First-principles data

Calculations on Li1 Pt1 Sn1 [No. 216] with PBEsol yield a bulk modulus of 89 GPa.

Calculations on Ba2 Hf1 S4 [No. 11] with PBEsol0 yield a calculated widest gap near the Fermi level of 4.142 eV and a calculated gap between filled and empty levels of 4.142 eV.

With HSE06, we obtain for Br7 I1 Ra2 [No. 1] (remark: doubtful: it includes the strain energy of another functional's geometry) a formation energy of -1.5 eV per atom.

With PBEsol, we obtain for a (001)-oriented K2NiF4-type Sr2TiO4 surface (d_slab = 18.8 Å) an electron affinity of 2.1 eV.

With PET-OMat-S (machine-learned potential), we obtain for a (110)-oriented Au8 Ge1 surface [No. 139] (d_slab = 12.3 Å) a surface energy of 0.8 J/m².

With PBEsol, we obtain for the Au(Rh) defect in Cu3 Rh1 Zr4 [No. 166] (1 in every 4 substituted) a density of states within about 0.4 eV of the Fermi level of 0.917 states/eV per atom.

Calculations on the (001) surface of Ti2Pd5 [C2/c] (3.5 Å film) with r2SCAN yield a work function of 3.9 eV.

With MACE-MPA-0 (machine-learned potential), we obtain for Si substituting for Ga in In5GaSe3S3 [P3m1] (1 in 4) (remark: doubtful: it includes the strain energy of another functional's geometry) a substitution energy of 0.7 eV.

Calculations on the (001) surface of Nb2Co7 [C2/m] (17.5 Å film) with BEEF-vdW yield a magnetic moment of 0.7 μB per atom.

Calculations on a neutral H interstitial in ScAgH4Cr2O10 [P-1] (36-atom cell) with r2SCAN+rVV10 (remark: doubtful: differences from other cells or methods may come from unequal k-meshes, smearings or other settings) yield a largest spin moment on one atom of 0.804 μB.

Calculations on the neutral Sn(i) defect in Ba1 Cu1 Sn1 [No. 187] (24-atom supercell, elemental reference states) with HSE06 (remark: doubtful: it includes the strain energy of another functional's geometry) yield a formation energy of 0.1 eV.

With rVV10, we obtain for Cr1 Cu1 F4 Mn2 O4 [No. 71] (remark: doubtful: the cell isn't fully relaxed) a volume of 11 Å³ per atom.

Calculations on Cu4 Ga8 Y1 [No. 12] with r2SCAN+rVV10 yield a density of states within about 0.4 eV of the Fermi level of 0.262 states/eV per atom.

Calculations on the Sn(Ge) defect in L12 Ni3Ge (1 in every 8 substituted) with r2SCAN yield a density of states within about 0.4 eV of the Fermi level of 0.661 states/eV per atom.

With r2SCAN, we obtain for the Ga(Si) defect in Si1 Sr1 Zn1 [No. 194] (1 in every 8 substituted) a substitution energy of 0.4 eV.

Calculations on the (110) surface of Ti4AlSb [C2/m] (13.6 Å film) with r2SCAN+SOC yield a work function of 3.0 eV.

Calculations on Ag4 Al5 [No. 12] with r2SCAN yield a density of states within about 0.4 eV of the Fermi level of 0.309 states/eV per atom.

With HSE06, we obtain for the (10-10) surface of Hf6AuAs2 [P-62m] (6.4 Å film) a work function of 4.0 eV.

With HSE06, we obtain for Ba1 Ca1 Li2 P2 [No. 12] a calculated band gap of 1.3 eV.

With r2SCAN, we obtain for the Ge(As) defect in As1 P3 Si2 Zn2 [No. 5] (1 in every 4 substituted) a substitution energy of 1.6 eV.

Calculations on the neutral Vac(Pd) defect in Pd1 Ru3 Ti8 [No. 123] (48-atom simulation cell) with r2SCAN yield a mean outward shift of the defect site's first shell of neighbours of -0.067 Å and a largest shift of a host atom of 0.067 Å.

With rev-vdW-DF2, we obtain for Bi4 Sb2 Se9 [No. 2] a volume of 28 Å³ per atom.

With r2SCAN, we obtain for the Au(Pd) defect in CsCl-type PdIn (1 in every 16 substituted) a density of states within about 0.4 eV of the Fermi level of 0.319 states/eV per atom.

Calculations on a neutral K interstitial in KNaTiF6 [P312] (27-atom cell) with LDA yield a net spin moment of the cell of 1 μB and a largest spin moment on one atom of 0.298 μB.